First-principles data

[PBEsol] ScLuY2O6 [I-42m] (remark: doubtful): hole conductivity effective mass (directional harmonic mean) = 1.151 m_e
[PBE] Cu3TaAs2I2 [Cmm2], +1.5% biaxial strain in the (010) plane, other dimensions held: hole conductivity effective mass (directional harmonic mean) = 0.441 m_e
[r2SCAN] Sn4S5Se3 [Cm], Cm order with 33% unlike pairs (remark: doubtful): hole conductivity effective mass (directional harmonic mean) = 0.611 m_e
[LDA] Ga4N3Cl3, atomically thin sheet, uniaxial Δa/a_0 = -1%, with a the shortest lattice vector: hole conductivity effective mass (directional harmonic mean) = 2.082 m_e, ΔE vs. the undeformed cell = 1.184 meV atom⁻¹, σ_2D (uniaxial, tensile positive) = -1.403 N/m